formula & symmetry & case & method & result \\
\hline
Lu$_{4}$CS$_{3}$ & Cmmm, no. 65 & - & r2SCAN & density ρ 9.057 g/cm^3; average nearest-neighbour interatomic distance 2.546 Å; lattice parameter a 7.572 Å; lattice constant b 10.60 Å; lattice constant c 3.693 Å; average distance between Lu and its 6 nearest neighbours 2.653 Å \\
PdAl$_{2}$ & Pnma, no. 62 & germanium at the aluminum position (10-fold site), 1 in every 16 substituted & MS-B86bl & DOS near E$_{F}$ (about ±0.4 eV) 0.242 states/eV per atom \\